| Compound | Space group | System | Method | Result |
|---|---|---|---|---|
| Sc₃Zn₄Al₂ | C2/m | - | DFT-r2SCAN | shortest interatomic distance d_min 2.497 Å |
| KAl₂NbO₆ | C2/c | (001) surface plane, 8.5-Å-thick slab | TASK | E_vac − E_VBM 6.11 eV |
| Sr₄AuN₂I | R3̄m | neutral missing Au atom, supercell size: 32 atoms | DFT-HSE06 | theoretical max. energy gap near EF 1.008 eV; M_tot per cell 1 Bohr magnetons; maximum spin magnetic moment on a single atom 0.042 Bohr magnetons |
| Sr₂PdO₃ | Immm | (010) surface plane, 8.0-Å-thick slab | revTPSS | theoretical smallest direct gap 0.229 eV |
| Mo₅WSi₂ | P4̄m2 | - | DFT-HSE06 | atomic volume 14.4 Å3/atom |
| InGa₄N₅ | Cm | Mn-for-Ga substitution (site 3 of 4), substitution level 1/12 | DFT-HSE06 | M_tot per cell 4 Bohr magnetons; maximum spin magnetic moment on a single atom 3.740 Bohr magnetons |
| Sr₄Zn₃Ga | Pmm2 | neutral interstitial Ga, supercell size: 32 atoms | r²SCAN+SOC | electronic DOS in a window of about ±0.4 eV centered on the Fermi energy 0.730 states/eV per atom |
| AuGaSe₂ | P4₂/m | - | SevenNet-0 (machine-learned potential) | c11 6.95 GPa; c12 -2.64 GPa; c13 1.76 GPa; c33 31.97 GPa; c44 1.61 GPa |